1. alpha-Al2O3 (R-3c), Hf on Al's site next to interstitial H, net spin 1 μB at charge +1 and 0 μB at charge 0: r²SCAN (remark: one charge is never the lowest (negative U); such barriers missed their lab check, and real ones can be far lower) classical thermal barrier for electron capture from the 1D configuration-coordinate model, starting charge state +1 1.50 eV, Marcus barrier for electron capture in charge state +1 1.44 eV, hole capture barrier E$_{b}$ (classical, CCD, initial charge state q = 0) 0.14 eV, non-radiative hole-capture barrier by Marcus theory, starting from charge state 0 0.09 eV
2. rutile germania (P4$_{2}$/mnm), Ga atom occupying a Ge lattice site adjacent to a N atom occupying an O lattice site, global-minimum configuration found for each charge state: HSE06 (remark: depends on the cell's size; not checked against measurements) P$_{min}$ (q = +4, E$_{F}$ at VBM), lowest principal value of the elastic dipole tensor P$_{ij}$ (P > 0 for expansion) 18.8 eV, middle eigenvalue of the elastic dipole tensor, charge state +4, E$_{F}$ at the valence band maximum (positive for lattice expansion) 25.3 eV, elastic dipole tensor, max. principal value (q = +4, E$_{F}$ at VBM, > 0 for expansion) 37.6 eV
3. RhAl (rhodium aluminide) (Pm$\bar{3}$m), Br in an interstitial position, energetically preferred site, Br with 2 Al and 4 Rh neighbors: r²SCAN (remark: rough, from a coarse k-mesh) V$_{rel}$ 33.9 Å³
4. amorphous In-Ga-Zn-O (In:Ga:Zn = 3:2:1), O atom (bonded to 1 In, 1 Ga and 2 Zn; 3.30 Å from the defect) at an O vacancy holding one H (charge -1; as H on metal; the missing O was bonded to 2 In, 1 Ga and 1 Zn; nearest metals Zn at 1.8 Å, Ga at 2.0 Å, In at 2.2 Å, In at 2.6 Å and In at 3.3 Å): r²SCAN (remark: such values missed their lab check; a learned potential made the glass; it may ionize in a larger cell; metals trap two of the electrons, and in HSE06 such forms are almost never as stable as charge +1; includes a lasting rearrangement of the glass) C_Q(¹⁷O) 2.17 MHz, quadrupolar asymmetry parameter η$_{Q}$ 0.40
5. initially clean Mo(110) surface with F at a coverage of 3.6 × 10¹⁴ cm⁻², recoil ejection of MoF from the surface, outward normal recoil on the MoF moiety as a whole, bridging ligands shared with neighbours included, surface coordination 10 Mo-Mo/2 F-Mo, Mo 1.43 Å down from the highest atom, 0.84 nm² surface cell, 0 K, 9.093 eV, one trajectory: r2SCAN molecular dynamics restoring force on MoF at 147.11 fs 1.17 eV/Å, restoring force on MoF at 194.71 fs 0.68 eV/Å, restoring force on MoF at 260.09 fs 0.28 eV/Å
6. bond-breaking step P(CH$_{3}$)$_{3}$* → P(CH$_{3}$)$_{2}$* + CH$_{3}$* on η2-CuAl(001) (b < c < a) terminated in Al/Cu: harmonic transition-state theory on RPBE//rev-vdW-DF2 log10(k$_{f}$/s⁻¹) at 200 °C -5.6, log10(k$_{f}$/s⁻¹) at 300 °C -2.2, log10(k$_{f}$/s⁻¹) at 400 °C 0.2, log10 of the reverse reaction rate per site in s⁻¹ at unit coverages and 300 °C -8.1, log₁₀ of the surface reaction probability per collision from the gas phase at 300 °C -13.7
7. first transition state in the aqueous cleavage of the Ge-Ge bond of Ge(OH)3-GeH3 (a cluster model of germanium) by OH⁻ with N(CH3)4⁺, 3 further explicit waters, etchant at 1 mol/L, its parts already together, associative path; at this point: Ge-O forms: ωB97M-V/SMD//B3LYP-D4 Wiberg bond index of the Ge–Ge bond to the leaving group 0.90, central Ge atomic charge (IAO) 1.33 e, q$_{IAO}$(leaving Ge) 0.24 e, Wiberg bond order (WBO) of the forming germanium–oxygen bond 0.16
8. clean (10$\bar{1}$0) surface of β-Si$_{3}$N$_{4}$, surface Si atom (bonded to 3 N, and to S of the adsorbate; 0.2 Å above the adsorbate-free surface's top heavy atom) beside intact adsorbed H2S, adsorption density 0.76 nm⁻²: PBEsol ΔSCF on r2SCAN+rVV10 geometries (remark: its lab check passed, but had no case like this) Si 2p3/2 core ionization energy (relative to the vacuum level of the surface with no adsorbate, calibrated using one experimental peak) 108.07 eV, Si 2p3/2 CLS relative to the substrate component 0.80 eV
9. the reaction SiH2F2* → SiHF2* + H* on Si/Ti-terminated Ti5Si3(0001): RPBE//rev-vdW-DF2 (remark: the program warned about an electronic state) E$_{TS}$ − E$_{IS}$, with the adsorbed reactant as initial state 0.88 eV, E$_{a}$,app (from the gas-phase reactant) -0.67 eV
10. outward diffusion of H at the stepped Ir(211) surface, the most weakly bound atom of an adsorbed layer of 15.1 H atoms/nm² (11 per cell), with the others left on the surface, from its most stable site up to 2.15 Å deep to that on the surface, no tunneling: BEEF-vdW + harmonic transition-state theory on rescaled rev-vdW-DF2 geometries and vibrations (remark: not checked against measurements; a lower route may have been missed; almost no barrier, so only a formal rate) rate constant at 200 °C expressed as log₁₀(k/s⁻¹) 12.6, rate constant at 300 °C expressed as log₁₀(k/s⁻¹) 12.7, rate constant at 400 °C expressed as log₁₀(k/s⁻¹) 12.8
11. rock-salt LuS (Fm-3m): PBEsol + Boltzmann transport (remark: the same calculation in r2SCAN missed its lab check) intrinsic (phonon-limited) resistivity ρ at 295 K 19.1 uOhm cm, intrinsic (phonon-limited) resistivity ρ at 373 K 24.4 uOhm cm
12. amorphous In-Ga oxide (In:Ga = 1:1), O atom (bonded to 2 In and 1 Ga; 2.71 Å from the defect) at an O vacancy (charge +2; the missing O was bonded to 3 In and 1 Ga; nearest metals In at 2.4 Å, In at 2.5 Å, Ga at 2.7 Å, In at 2.7 Å and Ga at 3.2 Å): LAK on r2SCAN geometries (remark: such values missed their lab check; a learned potential made the glass; the structure isn't a minimum in HSE06) C_Q(¹⁷O) 3.83 MHz
13. t-phase HfO$_{2}$ (space group P42/nmc) with 6.25 cation% Sr and 6.25 cation% W, fully relaxed Hf$_{28}$Sr$_{2}$W$_{2}$O$_{64}$ supercell, one special quasi-random structure: r2SCAN+rVV10 (remark: this method missed its lab check; the tetragonal cell is distorted, and is tetragonal only on average) energy referenced to the polar Pca21 structure 5.2 meV per formula unit
14. diamond (carbon), Al in an interstitial position, charge state -1: r2SCAN + T-matrix (remark: not checked against measurements) frequency of the lowest phonon-scattering resonance, sharp or broad, determined from scattering phase shifts 10 THz
15. hydroxylated α-cristobalite SiO$_{2}$(101) (single silanols, 4.9 OH/nm²), band of the rock of CH2 bonded to two C (mixed with the bend of CH bonded to two C and Ir; the higher in wavenumber of 2 such; one mode per cell) at the reacting site after the step O-H* + Ir(MeCp)(chd) → O-Ir(chd)* + MeCpH (chd = 1,3-cyclohexadiene), 1.6 nm² supercell: r2SCAN+rVV10 (remark: not checked against measurements; the product may have lower forms) out-of-plane IR intensity per cell 2.2 km/mol
16. CH$_{2}$OH adsorbed on the Rh(211) surface with 1.7 preadsorbed EtCp ligands per nm², 1.78 nm² surface supercell: r2SCAN+rVV10//rev-vdW-DF2 (remark: the same calculation in rev-vdW-DF2 missed its lab check on clean surfaces; the slab's lower magnetic state isn't used) ΔE$_{f}$ (vs. CH$_{4}$(g), H$_{2}$O(g), H$_{2}$(g)) 0.62 eV
17. HfS$_{2}$:N (space group P-3m1) with N substituting 2.08% of S, [N_S] = 6.2×10²⁰ cm⁻³, bulk layered material, ordered neutral dopants, lattice constants fixed at pristine r2SCAN+rVV10 values, SOC neglected: HSE06 on r2SCAN+rVV10 geometries (remark: not checked against measurements) rigid-band E$_{V}$ − E$_{F}$ of the undoped host at the same hole density 0.135 eV, D(E$_{F}$) for rigid bands of the pure host at matched hole density 4.8e+21 per eV per cm³
18. Al(N(CH$_{3}$)$_{2}$)F$_{2}$* -> AlF$_{2}$* + N(CH$_{3}$)$_{2}$* on D023-ZrAl$_{3}$(110), Al terminated: r2SCAN+rVV10//rev-vdW-DF2 (remark: this method puts whole depositions too far uphill) reaction energy with each species adsorbed separately 0.14 eV
19. rhombohedral LaAlO3 (R-3c), Pb on Al's site: HSE06 nearest-neighbor Pb-O distance (charge state +1) 2.06 Å, magnitude of the Pb displacement from its lattice site for defect charge +1 0.00 Å, nearest-neighbor Pb-O distance (charge state -1) 2.22 Å, magnitude of the Pb displacement from its lattice site for defect charge -1 0.36 Å
20. PtAl2 (Fm-3m), Cl migration by the interstitial mechanism, at rest Cl takes a site of Pt and pushes that atom out, at the highest saddle for diffusion in three dimensions, Cl next to 2 Al and 2 Pt, host Al displaced off the lattice sites: r²SCAN lower vibrational energy ħω of Cl perpendicular to the migration path (host atoms fixed) 20 meV, ħω of Cl (stiffer of two modes perpendicular to the path, fixed host) 38 meV
21. amorphous In-Ga-Zn-O (In:Ga:Zn = 5:1:6), O atom (neighbours In at 2.03 Å (which has 5 O), In at 2.05 Å (5 O), In at 2.08 Å (5 O); 3.04 Å from the defect) at interstitial H (charge -1; as H on metal; nearest metals Zn at 1.7 Å, Zn at 1.9 Å, In at 2.3 Å, Zn at 2.5 Å and Zn at 3.1 Å): LAK on r2SCAN geometries (remark: such values missed their lab check; a learned potential made the glass; usually not the lowest form at this charge; includes a lasting rearrangement of the glass) C_Q(¹⁷O) 4.10 MHz, quadrupolar asymmetry parameter η$_{Q}$ 0.31
22. GaAs (gallium(III) arsenide), He$_\text{i}$ migration, path: the lowest for long-range travel, charge 0: PBEsol (remark: the same calculation in r2SCAN missed its lab check) ΔV$_{m}$ (> 0 if the migration barrier rises under compression) 2.8 Å³, dE_m/dε for in-plane biaxial strain, (001) plane (ε > 0 in tension) -13 meV/%, smallest signed change in migration barrier per unit tensile strain over all orientations, uniaxial stress along [110] -22 meV/%, max. dE_m/dε over orientations (uniaxial stress ∥ [110], tensile ε > 0) 9 meV/%
23. a-Ga-Zn-O (cation ratio Ga:Zn = 1:2), Ga atom (neighbours O at 1.82, 1.86 and 1.90 Å; H at 1.58 Å; nearest metal Ga at 2.96 Å; 1.58 Å from the defect) at an O vacancy holding one H (charge +1; as H on metal; the missing O was bonded to 1 Ga and 2 Zn; nearest metals Ga at 1.7 Å, Zn at 2.0 Å, Zn at 2.1 Å, Ga at 3.0 Å and Zn at 3.4 Å): LAK ΔSCF on r2SCAN geometries (remark: not checked against measurements; a learned potential made the glass; without the cell's charged background, about 0.2 eV higher per unit of positive charge) Ga 2p core-level shift (CLS) from the mean Ga binding energy in the pristine film 0.46 eV
24. CoSi (P213), free-standing 3.07 nm thick (100) film, 56 atomic layers, both faces Co/Si-terminated and cut 1.32 Å above the next Co/Si layer: PBEsol on rescaled r2SCAN geometries (remark: not checked against measurements) per-atom excess energy E$_{exc}$ vs. bulk (0 K) 0.129 eV per atom, surface excess energy based on nominal area at 0 K 3.00 J/m²
25. a-Ga-Zn-O (cation ratio Ga:Zn = 1:5), Zn atom (bonded to 4 O; 2.96 Å from the defect) at interstitial H (charge +1; as a hydroxyl; nearest metals Zn at 2.3 Å, Zn at 2.5 Å, Zn at 2.5 Å, Zn at 2.6 Å and Zn at 2.7 Å): LAK on r2SCAN geometries (remark: such values missed their lab check; a learned potential made the glass) ⁶⁷Zn quadrupolar coupling constant C_Q 12.6 MHz
26. H-saturated Si(111) (one H bonded to each top Si atom) after 5.2 HF per nm² have been adsorbed, removal of one surface atom as SiF2(g), surface unit cell of 1.15 nm²: RPBE//r2SCAN+rVV10 (remark: not checked against measurements; a rebuilt layer, which a real surface needn't reach; an upper bound) E$_{removal}$ (easiest site found, any ligands from the surface) 1.35 eV
27. gas-phase dissociative electron attachment e⁻ + SbCl3(SMe2) → SbCl2(SMe2) + Cl⁻: r2SCAN-D4//ωB97X-D3(BJ) (remark: not checked against measurements) thermochemical threshold at 0 K -0.12 eV
28. otherwise H-terminated Ge(001)-(2×1), reaction Ge2H6(g) → GeH3* + GeH3* (dissociative adsorption; GeH3 goes to the Ge atom and GeH3 to the Sn atom) at neighbouring atoms of two dimers in one row (bare Ge and bare Sn), surface cell area 2.56 nm²: HSE06-D3(BJ)//r2SCAN+rVV10 (remark: r2SCAN+rVV10 missed its lab check on barriers; a lower path may exist) E$_{a}$ (relative to the adsorbed state) 0.85 eV, ΔE$_{TS}$ with reactants at infinite separation as reference 0.12 eV, E$_{a}$,rev 2.40 eV, max(E$_{j}$ − E$_{i}$) over all states i and later states j of the reaction path 0.85 eV
29. MoO(OH)Br2 adsorbed on Mo/Si-terminated tetragonal MoSi2(110): optB88-vdW//rev-vdW-DF2 (remark: the same calculation in rev-vdW-DF2 missed its lab check) formation energy referenced to solid Mo and gas-phase HBr, H$_{2}$O and H$_{2}$ -5.14 eV
30. the reaction Ni(CH2CHCH2)(Cp)* → Ni(CH2CHCH)(Cp)* + H* on Ni-terminated δ-Ni2Si(100) (axes b < a < c) precovered with 7.6 H per nm², 1.05 nm² cell: harmonic transition-state theory on RPBE//rev-vdW-DF2 (remark: the barrier may be too high, as the path starts above the reactants' lowest state; the layer rearranges into a higher form than its reference, and a lower one may exist; may be too fast, as any rise to the separated fragments isn't counted) decadic logarithm of the reactive sticking coefficient at 300 °C in the absence of blocking by the layer -17.5
31. amorphous Ge$_{2}$As$_{3}$Se$_{5}$ with one added Mo atom, charge state q = +3, electron chemical potential at midgap, average over the cells' most stable sites: r2SCAN+rVV10 on r2SCAN geometries (remark: not checked against measurements; a learned potential made the glass; the guest binds to a flaw of the glass in some cells) formation energy in the Mo-rich limit (bulk Mo reference) 1.83 eV, incorporation energy relative to an isolated Mo atom -4.15 eV
32. (0001) surface of α (corundum, R-3c) Ga2O3, μ$_{H2O}$ − E$_{H2O}$(gas) = -1.0 eV at 0 K, lowest-energy termination among those considered: r2SCAN+rVV10 (remark: this method missed its lab check) surface energy 1.15 J/m²